First-principles data

[r2SCAN] Pd5PtAu2 (Pbam): permittivity at 633 nm (ε1) = -14, permittivity at 633 nm (ε2) = 17
[r2SCAN] tetragonal Fe₂TiIn (P4/mmm, No. 123): permittivity at 633 nm (ε1) = -4.3, permittivity at 633 nm (ε2) = 16
[r2SCAN] monoclinic Sc₃Rh₂Ge₄ (C2/m, No. 12): permittivity at 633 nm (ε1) = 4.3, permittivity at 633 nm (ε2) = 21
[r2SCAN+rVV10] monoclinic Sc₄GeTe₄ (C2/m, No. 12): permittivity at 633 nm (ε1) = 7.9, permittivity at 633 nm (ε2) = 14
[r2SCAN] hexagonal YMgPt₂P₂ (P6₃/mmc, No. 194): permittivity at 633 nm (ε1) = -5.4, permittivity at 633 nm (ε2) = 9.8
[r2SCAN+rVV10] tetragonal Sn₂AsSe (I4₁/amd, No. 141): permittivity at 633 nm (ε1) = 7.8, permittivity at 633 nm (ε2) = 40
[r2SCAN+rVV10] tetragonal PdPtBi₄ (P4/mmm, No. 123): permittivity at 633 nm (ε1) = -2.9, permittivity at 633 nm (ε2) = 17
[r2SCAN] cubic ScHfRu₂ (Fm3̄m, No. 225): permittivity at 633 nm (ε1) = 5.6, permittivity at 633 nm (ε2) = 19
[r2SCAN] tetragonal Sr₂InSn₂ (P4/mnc, No. 128): permittivity at 633 nm (ε1) = -2.7, permittivity at 633 nm (ε2) = 18
[r2SCAN] orthorhombic Ca₄Pd₃Ge (Pmm2, No. 25): permittivity at 633 nm (ε1) = -1.7, permittivity at 633 nm (ε2) = 12
[r2SCAN] CaPd4Bi (F-43m): permittivity at 633 nm (ε1) = -8.2, permittivity at 633 nm (ε2) = 27
[r2SCAN] Y2MgFe2 (P4/mbm): permittivity at 633 nm (ε1) = -4.4, permittivity at 633 nm (ε2) = 17
[r2SCAN] InGaO2 (R-3m): permittivity at 633 nm (ε1) = 10, permittivity at 633 nm (ε2) = 9.4
[r2SCAN] BaHg2 (P6/mmm): permittivity at 633 nm (ε1) = -6.5, permittivity at 633 nm (ε2) = 11
[r2SCAN] ScFe2Al4 (I4/mmm): permittivity at 633 nm (ε1) = 6.1, permittivity at 633 nm (ε2) = 18
[r2SCAN] orthorhombic Ca₃Ga₂Ge₃ (Cmcm, No. 63): permittivity at 633 nm (ε1) = 9.1, permittivity at 633 nm (ε2) = 15